First-principles data

* Mg6 S5 Se1 (space group R3m, #160): PBEsol theoretical Eg^dir 2.686 eV
* Cr1 In1 Pt2 (space group P4/mmm, #123), biaxially strained by +2.4% in the (001) plane, cell otherwise fixed: HSE06 (remark: doubtful: the run may have ended in a false, metastable or unconverged electronic or spin state) largest local magnetic moment (spin contribution) 3.814 μ_B
* Cu4 Ga2 Sc1 V1 (space group P4/mmm, #123): PBEsol (remark: not the ground state) average DOS within approximately ±0.2 eV of the Fermi level 0.512 states/eV per atom, spin polarization around the Fermi energy 15.74 %, largest local magnetic moment (spin contribution) 1.712 μ_B
* Cu2 Ge1 Hg1 Se3 Te1 (space group Cm, #8): PBEsol mean atomic volume 24.0 A^3/atom